compound & symmetry & system & functional & remark & distance from H to Se (the nearest Se) [Å] & distance from H to Zn (the nearest Zn) [Å] & distance from H to Zn (the 2nd to 4th nearest Zn) [Å] \\
\hline
zinc-blende ZnSe & F-43m & interstitial H, charge +1 & HSE06 & its small supercell probably lowers the symmetry & 1.46 & 2.16 & 3.17 \\